{"compound": "ordered InGa0.5Al0.5Se3", "space_group": "R3, #146", "system": "ε_[0001] = +1%, uniaxial", "method": "CHGNet 0.3.0 (machine-learned potential)", "total energy per atom referenced to zero strain [meV/atom]": 0.203, "uniaxial stress σ (positive in tension) [GPa]": 0.261}
{"compound": "Ge5Si9", "space_group": "C2, #5", "system": "-0.8% equibiaxial strain in (001)", "method": "MACE-MPA-0 (machine-learned potential)", "total energy per atom referenced to zero strain [meV/atom]": 1.229, "mean in-plane stress σ_∥ (positive = tensile) [GPa]": -1.161}
{"compound": "CsScMo2O8", "space_group": "P-3m1, #164", "system": "+1% uniaxial deformation along [1-100], cell otherwise fixed", "method": "r²SCAN", "total energy per atom referenced to zero strain [meV/atom]": 0.527, "uniaxial stress σ (positive in tension) [GPa]": 0.863}
{"compound": "ordered BaZr0.5Ti0.5O3", "space_group": "P4/mmm, #123", "system": "(001)-plane biaxial strain: +2.4%, cell clamped out of plane", "method": "HSE06", "remark": "doubtful: it includes the strain energy of another functional's geometry", "total energy per atom referenced to zero strain [meV/atom]": 13.41}
{"compound": "MnFeCoNi", "space_group": "Pmm2, #25", "system": "-0.8% equibiaxial strain in (001)", "method": "PET-OMat-S (machine-learned potential)", "total energy per atom referenced to zero strain [meV/atom]": 1.503, "mean in-plane stress σ_∥ (positive = tensile) [GPa]": -2.982}
{"compound": "HfZr2WF12", "space_group": "R-3m", "system": "-1.5% uniaxial strain along [1-100]", "method": "PET-OMat-S (machine-learned potential)", "total energy per atom referenced to zero strain [meV/atom]": 0.003, "uniaxial stress σ (positive in tension) [GPa]": 0.027}
{"compound": "ordered In0.6Al0.4As0.4Sb0.6", "space_group": "Imm2, #44", "system": "-2.25% equibiaxial strain in (001)", "method": "MACE-MPA-0 (machine-learned potential)", "total energy per atom referenced to zero strain [meV/atom]": 5.559, "mean in-plane stress σ_∥ (positive = tensile) [GPa]": -1.300}
{"compound": "wurtzite CdS", "space_group": "P6_3mc, #186", "system": "(0001)-plane biaxial strain: +2%, cell clamped out of plane", "method": "PBE", "total energy per atom referenced to zero strain [meV/atom]": 7.495, "mean in-plane stress σ_∥ (positive = tensile) [GPa]": 2.275}